With N12-SX, we obtain for the (010) surface of CsMgInAs2 (C2/m) (4.4 Å film) an ionization potential of 4.17 eV.